Calculated properties

| Formula | Case | Method | Remark | Result |
|---|---|---|---|---|
| beta-Si₃N₄ | Pᵢ, charge state +2, 1 unpaired electron, free-carrier scattering neglected, defect concentration 1 × 10²⁰ cm⁻³ | r²SCAN + T-matrix and Boltzmann transport | this method missed its lab check on dopants that give free carriers; the defect's scattering is probably a little low; leaves out scattering by the defect's spin or reorientation; this method makes the pure crystal's conductivity far too high | κ_lat perpendicular to c at 300 K 77.5 W/(m K); phonon thermal conductivity parallel to the c-axis at T = 300 K 153 W/(m K) |
| sphalerite ZnTe | Mg_Zn, neutral defects at 1e20 cm⁻³ | PBEsol (partly with r²SCAN force constants) + T-matrix and Boltzmann transport | the same calculation in r2SCAN missed its lab check; the change in the bonds probably reaches beyond the atoms calculated | kL (T = 300 K, boundary scattering length 20 nm) 2.73 W/(m K); kL (T = 300 K, boundary scattering length 100 nm) 5.71 W/(m K); kL (T = 300 K, boundary scattering length 1000 nm) 11.6 W/(m K) |